Simulation summary

formula & symmetry & system & experiment & functional & magnetic moment [μ_B/atom] \\
\hline
MnCuF4 & Cmmm & on the lattice of MnFeF4 & - & RPBE & 0.67 \\
Ni & Fm-3m & - & saturation moment per atom = 0.6 μB (bulk) & r²SCAN & 0.70 \\